Calculated properties

crystal & space group & case & theory & result \\
\hline
YOF & P4/nmm, no. 129 & - & PBEsol & lowest Γ-point phonon frequency excluding acoustic modes (imaginary reported as negative) 122.6 cm-1 \\
Al$_3$Zr & Pm-3m, no. 221 & at 12 GPa & MACE-MPA-0 (machine-learned potential) & lowest Γ-point phonon frequency excluding acoustic modes (imaginary reported as negative) 242.3 cm-1 \\
GaAl4N2P3 & I-4m2 & -3.6% biaxial strain in the (001) plane & r2SCAN & lowest Γ-point phonon frequency excluding acoustic modes (imaginary reported as negative) 88.12 cm-1 \\
ZrS$_2$ & R-3m, no. 166 & at 1 GPa & HSE06+D3(BJ) & lowest Γ-point phonon frequency excluding acoustic modes (imaginary reported as negative) 176.4 cm-1 \\
InGa3P2As2 & P3m1 & at 1 GPa & PET-OMAD-S (machine-learned potential) & lowest Γ-point phonon frequency excluding acoustic modes (imaginary reported as negative) 42.37 cm-1 \\
TiYGe & P4/nmm, no. 129 & - & HISS & lowest Γ-point phonon frequency excluding acoustic modes (imaginary reported as negative) 117.3 cm-1 \\
FeTa$_5$ & P4/mmm, no. 123 & - & HSE06 & lowest Γ-point phonon frequency excluding acoustic modes (imaginary reported as negative) 50.87 cm-1 \\
ZnNaAsO$_4$ & I-4, no. 82 & ε = +2% along [100], all other strain components zero & PBEsol & lowest Γ-point phonon frequency excluding acoustic modes (imaginary reported as negative) 103.6 cm-1; ε$_∞$ (isotropic average) 2.936; n$_{avg}$ (long-wavelength limit, mean over directions) 1.713 \\